Calculated properties

| Formula | Space group | Case | Theory | Remark | Result |
|---|---|---|---|---|---|
| La<sub>2</sub>Fe<sub>4</sub>AsPN<sub>2</sub> | Amm2 | - | r2SCAN meta-GGA | - | compression modulus 111 GPa |
| cobalt monoboride | I4<sub>1</sub>/amd | Mn dopant on a Co site, 1 in every 16 substituted | PET-OMat-S (machine-learned potential) | - | substitution energy E<sub>sub</sub> -0.09 eV |
| ScZrBi | I4/mmm | Hf dopant on a Zr site, 1 in every 10 substituted | r2SCAN meta-GGA | - | electronic density of states near the Fermi level (within about 0.4 eV) 0.920 states/eV per atom |
| Ca<sub>8</sub>Ga<sub>2</sub>Si | C2/m | - | HSE06 hybrid DFT | doubtful: it includes the strain energy of another functional's geometry | ΔH<sub>f</sub> -0.28 eV per atom |
| CuNb<sub>2</sub>Se<sub>6</sub> | C2/m | ultrathin sheet, 1 monolayer | PET-OMat-S (machine-learned potential) | doubtful: it includes the strain energy of another functional's geometry | ΔH<sub>f</sub> -0.60 eV per atom |
| MgV<sub>2</sub>Ga<sub>4</sub> | I4/mmm | neutral vacant Mg site, cell size N<sub>atoms</sub> = 28 | HISS | - | electronic density of states near the Fermi level (within about 0.4 eV) 0.345 states/eV per atom |
| LaY2ScO6 | Cm | - | HSE06 hybrid DFT | - | a-axis length 13.12 Å; b-axis length 3.765 Å; unit-cell edge length c 6.188 Å; volumetric mass density 5.471 g/cm3; nearest-neighbor distance averaged over all atoms 2.167 Å; β (conventional cell) 114.7 ° |
| TiVSn | I4/mmm | (001) surface, 21.4 Å film | HSE06 hybrid DFT | - | work function Φ 4.20 eV |
| Mo<sub>2</sub>PtSe<sub>6</sub> | C2/m | - | r²SCAN+rVV10 | - | volumetric mass density 7.245 g/cm3; nearest-neighbor distance averaged over all atoms 2.502 Å; a-axis length 14.27 Å; b-axis length 3.411 Å; unit-cell edge length c 8.597 Å; β (conventional cell) 109.5 ° |
| Rh2Al3 | P-3m1 | neutral Rh interstitial, 30-atom cell | SG4 | - | electronic density of states near the Fermi level (within about 0.4 eV) 0.396 states/eV per atom |
| TaNi<sub>2</sub>Al<sub>3</sub> | P4/mmm | - | optB88-vdW | - | electronic density of states near the Fermi level (within about 0.4 eV) 0.402 states/eV per atom |
| ordered W<sub>0.2</sub>Mo<sub>0.8</sub>Ge<sub>2</sub> | Fmmm | (001)-oriented surface, film 11.7 angstroms in thickness | DFT-LDA | - | calculated band gap E<sub>g</sub> 0.00 eV |